First-principles data

formula; case; theory; remark; result
Ru(0001)/a-SiO2/Ru(0001) (+1.1 O/nm²); "O atom (bonded to 1 Si at 1.61 Å and 1 Ru at 1.99 Å with an angle of 121°; 2.0 Å into the amorphous SiO2 from the electrode's outer plane) in a stack"; r2SCAN ΔSCF; "atoms' shifts narrowly missed their lab check; one small model of the interface; the oxide's binding energies are probably too high"; O 1s binding energy relative to the Fermi level, calibrated to one measured line 529.56 eV
non-crystalline SiC hydrogenated to 42 at.% H (cell formula Si40C44H60); reaction Si-CH3 + H2 → Si-H + CH4 of one molecule with one Si-CH3 bond, at one 1.86 Å bond picked as typical, with the attacked Si bonded to 4 C, and the leaving C to 3 H and 1 Si at angles of 107°, 113° and 114° to the bond; r2SCAN on r2SCAN+rVV10 geometries; "not checked against measurements; the glass is a bond-switching model"; encounter complex energy relative to the infinitely separated molecule and glass 0.06 eV